Computed values

an optimally tuned hybrid (PBE-based, with a spin-orbit correction) gives spinel-type HgAl2Se4 a calculated excess of the least direct gap over the band gap, by the optimally tuned hybrid of 0.00 eV. r²SCAN+rVV10 gives BaZn2Cl6 (P2, no. 3) a lowest optical vibration at Γ of 60 cm⁻¹, a highest vibration at Γ, with the longitudinal shift of 335 cm⁻¹ and a mean frequency of the polar vibrations of 104 cm⁻¹. r2SCAN gives Ca2ZnSi3 (P-6m2, no. 187) a net magnetic moment of 0.00 μB per atom. r2SCAN gives MoO3 (molybdenum(VI) oxide) (R-3c, no. 167) a formation energy of -1.95 eV per atom. In the lab, MoO3 (molybdite, Pnma) shows a formation enthalpy of -745.2 kJ/mol (298 K).